According to DFT-r2SCAN, CaY2O4 in No. 227 has a formation energy of -3.63 eV/atom. According to r²SCAN+rVV10, Li2PbGeS4 in No. 121 has a lattice thermal conductivity in its best direction at 300 K by the Boltzmann equation in r2SCAN of 0.95 W/(m K).